| Crystal | Symmetry | Case | Method | Remark | Result |
|---|---|---|---|---|---|
| PuAl3 | Pm-3m | - | DFT-r2SCAN | not the ground state | DOS within ~0.4 eV of EF 1.104 states/eV per atom; spin polarization near EF 65.01 %; maximum local spin moment 5.033 Bohr magnetons |
| Zn3AuNiPtZr3 | P3 | - | DFT-r2SCAN | - | DOS within ~0.4 eV of EF 0.563 states/eV per atom |
| Hf4AuSiC2 | Amm2 | - | DFT-r2SCAN | - | DOS within ~0.4 eV of EF 0.425 states/eV per atom |
| BaMg6AgAu3 intermetallic | Amm2 | - | DFT-PBEsol | - | DOS within ~0.4 eV of EF 0.498 states/eV per atom; ΔH_mix relative to BaMg6Ag4 (P-6m2) and BaMg6Au4 (P-6m2) -6.703 meV atom⁻¹ |
| TiCoAl4 intermetallic | Amm2 | Al_Co^{×} center, 36-atom supercell | HSE12s | - | DOS within ~0.4 eV of EF 0.376 states/eV per atom |
| La2AuZn4Al3 intermetallic | P-4m2 | - | HSE12s | - | DOS within ~0.4 eV of EF 0.400 states/eV per atom |
| HfTi4Se8Te2 | P-3m1 | neutral Te interstitial, 45-atom cell | r²SCAN+D3(BJ) | - | DOS within ~0.4 eV of EF 0.384 states/eV per atom |
| CoGa4Al intermetallic | I4/mcm | Sn_Al center, 1-in-4 replacement | DFT-PBEsol | - | DOS within ~0.4 eV of EF 0.368 states/eV per atom |
| TiIrCuAl intermetallic | F-43m | V_Cu^{×} center, 32-atom supercell | HSE12s | - | DOS within ~0.4 eV of EF 0.580 states/eV per atom |
| MgLaPt4Al2 intermetallic | R-3m | Cd_Al center, 1-in-8 replacement | TM | - | DOS within ~0.4 eV of EF 0.403 states/eV per atom |
| Ni2AuZn intermetallic | P4/mmm | V_Au^{×} center, 32-atom supercell | DFT-PBEsol | - | DOS within ~0.4 eV of EF 1.092 states/eV per atom; spin polarization near EF -24.00 %; total spin moment ms of the cell 3.641 Bohr magnetons; maximum local spin moment 0.237 Bohr magnetons |
| Sn5Ge4Si | Cm | - | DFT-PBEsol | - | DOS within ~0.4 eV of EF 0.070 states/eV per atom |
| PtNiPb2O6 | R3 | - | BEEF-vdW | not the ground state | DOS within ~0.4 eV of EF 0.331 states/eV per atom; spin polarization near EF -25.59 %; maximum local spin moment 1.435 Bohr magnetons |
| V13Cr3 intermetallic | Amm2 | Vac_V^{×} center (site 5 of 7), 32-atom supercell | DFT-PBEsol | - | DOS within ~0.4 eV of EF 1.359 states/eV per atom |
| yttrium tin telluride (Y3SnTe2) | Immm | I_Te center, dopant: I, 5.56% | DFT-PBEsol | - | DOS within ~0.4 eV of EF 0.375 states/eV per atom |
| vanadium gallium boride (V2GaB) | R3m | - | DFT (LDA) | - | DOS within ~0.4 eV of EF 0.511 states/eV per atom |
| Co2AuS4 | I41/amd | - | HSE12s+SOC | - | DOS within ~0.4 eV of EF 0.291 states/eV per atom |
| nickel platinum iodide (NiPt2I9) | P321 | - | OFR2 | - | DOS within ~0.4 eV of EF 0.642 states/eV per atom; spin polarization near EF -24.74 %; maximum local spin moment 0.908 Bohr magnetons |
| YNi4Sn6 | I-42m | - | DFT-PBEsol | - | DOS within ~0.4 eV of EF 0.555 states/eV per atom |
| Sc2Rh4Pt2B | I4/mmm | neutral Pt vacancy, 36-atom cell | HSEsol | - | DOS within ~0.4 eV of EF 0.520 states/eV per atom |
| β-MoGe2 | I4/mmm | Si substituting for Ge, 1 in 18 | DFT-r2SCAN | - | DOS within ~0.4 eV of EF 0.193 states/eV per atom |
| Pd3CuGa2 intermetallic | Ibam | - | HSE12s | - | DOS within ~0.4 eV of EF 0.212 states/eV per atom |
| La2Pd3Zn4Al intermetallic | P-4m2 | V_Zn^{×} center (site 2 of 3), 30-atom supercell | DFT-PBEsol | - | DOS within ~0.4 eV of EF 0.543 states/eV per atom |
| VPt4Ni3 | I4/mmm | neutral H interstitial, 32-atom cell | DFT-HSE06 | - | DOS within ~0.4 eV of EF 0.285 states/eV per atom; spin polarization near EF -11.69 %; maximum local spin moment 1.373 Bohr magnetons |